| Formula | Space group | Case | Theory | Remark | Surface energy [J/m^2] |
|---|---|---|---|---|---|
| Fe2Pd | Fd-3m | (110) surface | r2SCAN | - | 2.02 |
| CaSmFeO₄ | Aem2 | (100)-oriented surface | r2SCAN+U | - | 1.14 |
| Li₈Sb | P-3m1 | (11-21)-oriented surface | r2SCAN | - | 0.60 |
| Li₅AgIn₄Al₂Te₁₂ | I-4 | (103)-oriented surface | r2SCAN | - | 0.35 |
| Cu₂ZnSiSe₂S₂ | C2 | (100)-oriented surface | r2SCAN | - | 0.43 |
| ScTi2N3 | P-3m1 | (01-12) surface | r2SCAN | - | 1.46 |
| LiCaPbInSe4 | Imma | (110) surface | r2SCAN | - | 0.29 |
| BeCdZn₂P₄ | P2₁ | (001)-oriented surface | r2SCAN | - | 0.63 |
| CdBe₅Se₆ | P2₁ | (10-1)-oriented surface | r2SCAN | - | 0.38 |
| Cd₃Zn₅Br₁₆ | C2 | (12-1)-oriented surface | r2SCAN+rVV10 | - | 0.25 |
| Tl₃BiF₆ | P2₁/c | (001)-oriented surface | r2SCAN | - | 0.11 |
| Bi₂MnHfO₆ | R3 | (01-12)-oriented surface | r2SCAN+U | - | 0.74 |
| (As2)(As4S4) | P-4m2 | (210) surface | r2SCAN+rVV10 | - | 0.09 |
| AlAsO4 | Cmmm | (100) surface | r2SCAN | - | 0.68 |
| Zr₃GaO | Cmcm | (130)-oriented surface | r2SCAN | - | 1.57 |
| CaAg₄Al₈Si | P4mm | (105)-oriented surface | r2SCAN | - | 1.13 |
| Sc₂MoC₂N | P6₃/mmc | (10-13)-oriented surface | r2SCAN | - | 2.01 |
| ScSbO₄ | P2₁2₁2 | (102)-oriented surface | r2SCAN | - | 1.56 |
| Mg₂InSbN₄ | I-42m | (102)-oriented surface | r2SCAN | - | 1.82 |
| Hf₂ZrMoO | P4/mmm | (001)-oriented surface | PBEsol | - | 1.49 |
| Ti₃SnO | Cmcm | (130)-oriented surface | r2SCAN | - | 1.16 |
| HfW₂O₈ | C2/c | (110)-oriented surface | r2SCAN | - | 0.48 |
| KZnInAs₂ | Pnma | (001)-oriented surface | r2SCAN+rVV10 | - | 0.59 |
| (C₂H₆)(CH₄)(HCl)₂(PClF₂) | P1 | (001)-oriented surface | r2SCAN+rVV10 | perhaps lowered by a distortion | 0.07 |